* GaAl6P4As3 (Imm2), neutral Ga-on-P antisite (site 2 of 2), 28-atom cell: r2SCAN avg. 1NN radial relaxation around the defect (+ outward, − inward) 0.106 angstrom, maximum host-atom displacement 0.220 angstrom
* hexagonal CsAlF4, Ga_Al defect, 1 in every 6 substituted: rMS-RPBEl (remark: doubtful: it includes the strain energy of another functional's geometry) substitution energy E_sub 3.7 eV